Crystal & Symmetry & System & Theory & Remark & Result & observed \\
\hline
tetragonal WO$_{3}$ & P$\bar{4}$2$_{1}$m & (100)-plane biaxial strain: -2.25% & r2SCAN meta-GGA & doubtful: two programs disagree under PBEsol & average in-plane normal stress (+ tensile, − compressive) -2.178 GPa & - \\
rhombohedral HgZnSe$_{2}$ & R3m & - & DFT (PBEsol) & - & lowest q = 0 optical phonon frequency ν$_{opt}$ (minus sign if imaginary) 19.62 cm⁻¹ & - \\
rhombohedral graphite (C) & R$\bar{3}$m & +2.25% shear, axes [1$\bar{1}$00] and [11$\bar{2}$0] & rVV10 & - & calculated VBM–CBM gap 0.00 eV & unstrained C (diamond, Fd-3m): band gap 5.48 eV (298 K) \\
orthorhombic InAlSb$_{2}$ & C222 & - & DFT-LDA & - & calculated VBM–CBM gap 0.00 eV & - \\
trigonal SnGeSi & P3m1 & (0001) plane strained biaxially by +2%, remaining dimensions unchanged & SevenNet-l3i5 (machine-learned potential) & without LO-TO splitting & highest optical phonon frequency at Γ 388 cm⁻¹ & - \\
TiSiO4 & P63mc & - & DFT (PBEsol) & without LO-TO splitting & highest optical phonon frequency at Γ 1129 cm⁻¹ & - \\
hexagonal LaPtTe & P$\bar{6}$m2 & - & rev-vdW-DF2 & - & Debye temperature Θ$_{D}$ from the average sound velocity 210.8 K & - \\
A15 Nb$_{3}$Pt & Pm$\bar{3}$n & - & TASK & - & mean density of states in a window of roughly ±0.4 eV centred on E$_{F}$ 1.003 states/eV per atom & - \\